Computed values

[r2SCAN ΔSCF on r2SCAN+rVV10 geometries] gaseous sulfur tetrafluoride (SF4), F atom (bonded to S; F-S 1.66 Å; one of 2 alike), gas phase, single molecule: core-level F 1s binding energy (from the vacuum level, calibrated to one measured line) = 692.80 eV, core-level F 1s binding-energy shift (relative to F bonded to H in gaseous HF) = -1.51 eV, initial-state part of the F 1s shift (relative to F bonded to H in gaseous HF) = 0.58 eV, final-state (screening) part of the F 1s shift (relative to F bonded to H in gaseous HF) = -2.09 eV
[r2SCAN+rVV10] vacancy-compensated Ba-doped HfO2 (monoclinic, P21/c) with 3.12% Ba on cation sites and 1.56% vacancies on O sites, in-plane lattice fixed to the polar phase's (001) plane at 0% biaxial strain, most stable orientation of this phase, one Hf31BaO63 special quasirandom structure: density = 10.116 g/cm³, effective polar phonon frequency = 339 cm-1
[ωB97M-V/SMD//B3LYP-D4] the aqueous cleavage of the Ge-Ge bond of Ge(GeH3)(OH)2-GeH3 (a cluster model of germanium) by F⁻ with NH4⁺, 3 further explicit waters, etchant at 1 mol/L, its parts already together, associative path (remark: this method missed its lab check; ωB97M-V's barriers for Ge and SiGe are far above those from measured etch rates): gas-phase electronic part of the Gibbs energy barrier at 25 °C = 37.3 kJ/mol, continuum solvation part of the Gibbs energy barrier at 25 °C = 29.7 kJ/mol, zero-point part of the Gibbs energy barrier at 25 °C = -6.6 kJ/mol, thermal enthalpy part of the Gibbs energy barrier at 25 °C = -1.4 kJ/mol, entropic (-TΔS) part of the Gibbs energy barrier at 25 °C = 58.3 kJ/mol
[r2SCAN ΔSCF on r2SCAN+rVV10 geometries] adsorbate-free Rh (111) facet, C atom (bonded to H, 2 C and Mg; one of 5 alike) of intact adsorbed MgCp2, coverage 1.01 × 10¹⁴ cm⁻² (remark: its lab check passed, but had no case like this; partly dissociated, with a bond stretched by over 18%; at best metastable, as a reacted form is lower; a charge-transfer final state, so the main line may lie higher): core-level C 1s binding energy (from the Fermi level, calibrated to one measured line) = 284.37 eV
[rev-vdW-DF2//r2SCAN+rVV10] a-SiO2 with an OH site density of 4.1 sites/nm², (benzene)(1,3-cyclohexadiene)ruthenium adsorbed on a full inhibitor layer of acetic acid (bound by AcOH + OH* → C2H3O2* + H2O; 3.4 per nm²), 1.45 nm² periodic slab model (remark: not checked against measurements; one patch of a glass that a learned potential made; the slab has a lower form): molecular adsorption energy (negative if bound) = -0.66 eV
[rev-vdW-DF2//r2SCAN+rVV10] TiN(111), with a full layer of O in the places of the next N, and H on one O in three, tetrakis(dimethylamido)hafnium adsorbed on a full inhibitor layer of trimethoxy(propyl)silane (bound by Si(nPr)(OMe)3 + H* → SiC5H13O2* + CH4O; 1.8 per nm²), 1.62 nm² cell (remark: not checked against measurements): molecular adsorption energy (negative if bound) = -0.80 eV
[rev-vdW-DF2 on r2SCAN+rVV10 geometries] a-TiSi2O6, one H2 molecule (remark: not checked against measurements; a learned potential made the glass; in some cells counted from a lower form of the glass): barrier to diffusion (highest point of the easiest path through the glass, relative to the lowest site, median over 5 cells) = 0.56 eV
[DFT-HSE06] an O vacancy with 2 N in place of 2 O beside it near the interface of amorphous Al2O3 on amorphous InGaZnO4, 6.4 Å into the amorphous InGaZnO4 from interface 1 (remark: one site in one model; the glass itself may hold the carrier; includes a wider rearrangement of the stack; an unsure charge correction; this method missed its lab check): transition level above valence band of amorphous InGaZnO4 (+3/0) = 1.87 eV
[scalar-relativistic MP2] isolated O⁰–W⁰ atom pair, pair energy minus the sum of the isolated-atom energies, lowest state found (remark: not checked against measurements; lacks spin-orbit coupling, which matters here): interaction energy (0.8 Å apart) = 142.9 eV, interaction energy (0.9 Å apart) = 79.20 eV, interaction energy (1 Å apart) = 42.93 eV, interaction energy (1.1 Å apart) = 21.09 eV, interaction energy (1.2 Å apart) = 7.885 eV, interaction energy (1.3 Å apart) = 0.004 eV
[LAK on r2SCAN geometries] amorphous indium gallium zinc oxide with an atomic ratio of In:Ga:Zn = 3:1:1, O vacancy (charge +1) (remark: not checked against measurements; a learned potential made the glass; such forms are almost never the stable ones; most sites may ionize in a larger cell; some sites aren't minima in HSE06): standard deviation of the whole ESR pattern from In, Ga and H hyperfine splittings (mean over 19 sites) = 243.5 mT, standard deviation of the whole ESR pattern from In, Ga and H hyperfine splittings (lowest of 19 sites) = 79.1 mT, standard deviation of the whole ESR pattern from In, Ga and H hyperfine splittings (highest of 19 sites) = 698.8 mT, scatter (1σ) of the standard deviation of the whole ESR pattern from In, Ga and H hyperfine splittings (over 19 sites) = 141.9 mT
[r2SCAN+rVV10//rev-vdW-DF2] SiClI2(ads) → SiClI(ads) + I(ads) on Si-terminated CoSi2(111) (remark: not checked against measurements): reaction energy (each species adsorbed separately) = -0.59 eV
[HSE06 ΔSCF on r2SCAN geometries] amorphous Ga2O3, metal atom (of those within 4 Å) whose 1s level changes most at interstitial H (charge +1) (remark: not checked against measurements; a learned potential made the glass; without the cell's charged background, about 0.2 eV higher per unit of positive charge; some sites include a lasting rearrangement of the glass): core-level Ga 2p binding-energy shift (relative to its element's mean in the defect-free film, mean over 16 sites where that is Ga) = 0.27 eV, core-level Ga 2p binding-energy shift (relative to its element's mean in the defect-free film, lowest of 16 sites where that is Ga) = -0.49 eV, core-level Ga 2p binding-energy shift (relative to its element's mean in the defect-free film, highest of 16 sites where that is Ga) = 0.77 eV, core-level Ga 2p binding-energy shift (relative to its element's mean in the defect-free film, mean over the 5 sites where it's bonded to 4 O) = 0.51 eV, core-level Ga 2p binding-energy shift (relative to its element's mean in the defect-free film, mean over the 10 sites where it's bonded to 5 O) = 0.23 eV
[binary-encounter-Bethe (BEB) theory on Hartree-Fock orbitals with an ωB97M-V threshold] gaseous AsOCl2, name: dichlorooxoarsenic (remark: not checked against measurements; its ionization threshold is unsure): total electron-impact ionization cross section at 12 eV = 0.118 Å², total electron-impact ionization cross section at 15 eV = 0.901 Å², total electron-impact ionization cross section at 20 eV = 3.17 Å², total electron-impact ionization cross section at 30 eV = 6.47 Å², total electron-impact ionization cross section at 50 eV = 9.29 Å², total electron-impact ionization cross section at 70 eV = 9.94 Å²
[HSE06 on r2SCAN geometries] amorphous indium gallium zinc oxide with an atomic ratio of In:Ga:Zn = 4:2:3, O atom (bonded to 1 Ga and 2 Zn; 2.65 Å from the defect) at interstitial H (charge +1; as a hydroxyl; nearest metals Zn at 2.4 Å, Zn at 2.5 Å, Ga at 2.6 Å, In at 2.7 Å and In at 2.8 Å) (remark: such values missed their lab check; a learned potential made the glass): quadrupole coupling C_Q of ¹⁷O = 4.47 MHz
[HSE06-D3//r2SCAN+rVV10] MgCp2 adsorbed on fluorinated α-Al2O3(0001), with 15.3 bridging F per nm², coverage 0.73 per nm², intact (remark: not checked against measurements): adsorption energy (negative if bound) = -0.51 eV
[r2SCAN-D4//ωB97X-D3(BJ)] gas-phase ion-pair formation e⁻ + CuCp(PF3) → Cu(PF3)⁺ + Cp⁻ + e⁻ (remark: not checked against measurements): thermochemical threshold energy at 0 K = 8.97 eV
[RPBE + Boltzmann transport] B2 RuGa in Pm-3m (remark: the same calculation in r2SCAN missed its lab check): phonon-limited resistivity at 295 K = 13.2 μΩ cm, phonon-limited resistivity at 373 K = 16.8 μΩ cm, phonon-limited resistivity at 673 K = 29.7 μΩ cm
[CCSD(T) with measured sublimation enthalpies] reaction Ru(chd)(CO)3(g) → Ru(s) + C6H6(g) + 3 CO(g) + H2(g), chd: 1,3-cyclohexadiene: reaction enthalpy at 298 K = 1.58 eV
[HISS] V_O in a-InGaZnO4 (cooling rate 3 K/ps), Fermi level at the conduction band edge, relative to ½O2 (remark: a learned potential made the glass; not checked against measurements; some of its traps are shallow in r2SCAN, and may ionise in a larger cell): standard deviation over sites of the formation energy (charge 0) = 0.43 eV
[r2SCAN-D4/SMD//B3LYP-D4] H2PO4⁻-induced splitting of Si(OSiH3)F2-OSiH3 (SiO2 model cluster) at its Si–O bond under aqueous conditions, 3 additional explicit water molecules, 1 M etchant, associative mechanism (remark: this method missed its lab check; the change with temperature is unreliable): log10 of the Eyring rate per bond in s⁻¹ (80 °C, 1 mol/L of etchant) = 5.5, log10 of the Eyring rate per bond in s⁻¹ (160 °C, 1 mol/L of etchant) = 4.9
[r2SCAN+rVV10] SnF4 (001) surface, reaction Sn(acac)* + F* + Hacac(g) → Sn(acac)2* + HF(g) at a top Sn atom (originally bonded to 6 F), in-plane supercell area: 1.65 nm2 (remark: not checked against measurements): reaction energy of the ligand's uptake = 0.12 eV
[DFT-HSE06] interstitial H at the interface between SiO2 and Si0.75Ge0.25(001) strained to the Si lattice, Si0.75Ge0.25, 0.9 Å from interface 2, bonding to Si: 2 at charge +1, 1 at charge -1 (remark: one site in one model): net spin moment (charge state +1) = 0.00 μB, length of the H atom's shortest bond, to Si (charge state +1) = 1.6 Å, intrinsic atomic orbital (IAO) charge of the H atom (charge state +1) = -0.17 e
[DD-PBE0 on r2SCAN geometries] Al atom inserted into amorphous CaMgSi2O6, in charge state 0, mean value across supercells (remark: not checked against measurements; a learned potential made the glass; charge or spin leaves the guest in some cells; a lower path may be missing): barrier to migrate 10 Å from its lowest site = 3.85 eV
[rev-vdW-DF2 on r2SCAN+rVV10 geometries] one iridium atom on an unsupported 1H-MoTe2 monolayer with a pair of tellurium vacancies stacked directly above one another in the two faces (remark: not checked against measurements; leaving the opening costs more): barrier to pass through the sheet from where it lands = 0.18 eV
[transition-state theory with Eckart tunneling on ωB97M-V//ωB97X-D3(BJ)] homogeneous gas-phase protolytic reaction between RhCl(PF3)2 and HCOOH producing Rh(HCOO)(PF3)2 and HCl (remark: this method missed its lab check on rates; overstated, as the saddle lies below the reactants): log10 of the rate constant in cm³ molecule⁻¹ s⁻¹ (100 °C, high-pressure limit) = -11.2, log10 of the rate constant in cm³ molecule⁻¹ s⁻¹ (200 °C, high-pressure limit) = -12.0, log10 of the rate constant in cm³ molecule⁻¹ s⁻¹ (300 °C, high-pressure limit) = -12.5, log10 of the rate constant in cm³ molecule⁻¹ s⁻¹ (400 °C, high-pressure limit) = -12.9
[r2SCAN+rVV10//rev-vdW-DF2] an adlayer of TiCp on Al-terminated Al3Ti(110), 1.87 nm² cell (remark: not checked against measurements; may include the slab's own magnetism; the program warned about an electronic state): mean formation energy per adsorbate (3.7 per nm², against Ti(s), CH4(g) and H2(g)) = 4.59 eV
[scalar-relativistic PBE0] isolated Kr⁰–Tc⁰ atom pair, pair energy minus the sum of the isolated-atom energies, lowest state found (remark: not checked against measurements): interaction energy (2.2 Å apart) = 1.777 eV, interaction energy (2.4 Å apart) = 0.854 eV, interaction energy (2.6 Å apart) = 0.422 eV, interaction energy (2.8 Å apart) = 0.214 eV, interaction energy (3 Å apart) = 0.110 eV
[DFT-r2SCAN] tungsten disilicide (WSi2) in I4/mmm, C11b-type, [101] tensile loading, transverse and shear stresses relaxed: transverse strain (perpendicular to the load and to [010], at 1% tensile strain) = -0.1 %, transverse strain (perpendicular to the load and to [010], at 2.5% tensile strain) = -0.3 %, transverse strain (perpendicular to the load and to [010], at 5% tensile strain) = -0.6 %, transverse strain (perpendicular to the load and to [010], at 7.5% tensile strain) = -0.9 %, transverse strain (perpendicular to the load and to [010], at 10% tensile strain) = -1.2 %
[PBE0-D3(BJ)//ωB97X-D3(BJ)] gas-phase dissociative ionization e⁻ + SiH3(NHMe) → SiH3 + NHMe⁺ (rearranged) + 2 e⁻ (remark: not checked against measurements): thermochemical threshold energy at 0 K = 9.97 eV
[HSE06 on r2SCAN geometries] non-crystalline Ga-Zn oxide of metal composition Ga:Zn = 5:1, O atom (bonded to 3 Ga at 1.83 to 1.91 Å), pristine, quenched model 2 (remark: such values missed their lab check; a learned potential made the glass): quadrupole coupling C_Q of ¹⁷O = 6.04 MHz
[a collision-limit estimate on PBE0-D3(BJ)] gas-phase reaction Ir(iPr-amd)(cod) → Ir(iPr-amd) + cod, cod: 1,5-cyclooctadiene, iPr-amd: N,N'-diisopropylacetamidinato (remark: not checked against measurements): log10 of an upper bound on the high-pressure rate constant in s⁻¹ (200 °C) = -31.0, log10 of an upper bound on the high-pressure rate constant in s⁻¹ (300 °C) = -21.9, log10 of an upper bound on the high-pressure rate constant in s⁻¹ (400 °C) = -15.5
[r2SCAN+rVV10] Si36N22C28H54 model of a-SiCN:H at 39 at% H, one NH3 molecule, transition-state geometry, bottleneck of one supercell, Si13C10N3 ring, centered 1.84 Å from the nearest atom of the pristine host, shortest guest–host distance 2.01 Å for H···H (remark: the glass is a bond-switching model): harmonic wavenumber of the guest with the glass held still (7th highest mode) = 400 cm-1, harmonic wavenumber of the guest with the glass held still (8th highest mode) = 290 cm-1, harmonic wavenumber of the guest with the glass held still (9th highest mode) = 220 cm-1, harmonic wavenumber of the guest with the glass held still (10th highest mode) = 210 cm-1, harmonic wavenumber of the guest with the glass held still (11th highest mode) = 160 cm-1